Simulation summary

adlayer of dmap on Al-terminated θ-CuAl2(001), 1.46 nm² cell, dmap: 1-dimethylamino-2-propoxide; r²SCAN+rVV10//rev-vdW-DF2 (remark: not checked against measurements); mean formation energy per adsorbate (0.7 per nm², against CH4(g), H2O(g), NH3(g) and H2(g)): 2.34 eV; mean formation energy per adsorbate (1.4 per nm², against CH4(g), H2O(g), NH3(g) and H2(g)): 2.46 eV; mean formation energy per adsorbate (2.1 per nm², against CH4(g), H2O(g), NH3(g) and H2(g)): 2.79 eV; mean formation energy per adsorbate (2.7 per nm², against CH4(g), H2O(g), NH3(g) and H2(g)): 2.94 eV; mean formation energy per adsorbate (3.4 per nm², against CH4(g), H2O(g), NH3(g) and H2(g)): 3.26 eV; mean formation energy per adsorbate (4.1 per nm², against CH4(g), H2O(g), NH3(g) and H2(g)): 3.41 eV